## elemental silicon-I, Ir interstitial, charge 0, spin 1/2, about Cs symmetry, nucleus: Ir with 6 Si at 2.33 to 2.44 Å, part of the defect, 2.33 Å from the atom with the most spin
PBEsol on HSE06 geometries results
remark: transition-metal guests' couplings missed their lab check; much of the isotropic part may be the PAW potential's error; the PAW potential made test molecules' isotropic parts too large; the orbital term is left out, and may be large; the isotropic part lacks core polarization
isotropic ¹⁹³Ir hyperfine coupling a: -15.2 MHz